Simulation summary

We ran B3LYP-D4/C-PCM with 12 explicit outer waters on Al(CH4N2O)(H2O)5³⁺ (aq) (octahedral, singlet, ligand bound by 1 carbonyl O; ligand, in any protonation state: urea) and found that its mean bond length from Al to the ligand's carbonyl O is 1.873 Å, its mean bond length ⟨Al–Ow⟩ is 1.914 Å, its count of donated hydrogen bonds to outer-sphere water is 10 and its H-bond count with outer waters (solute as acceptor) is 2.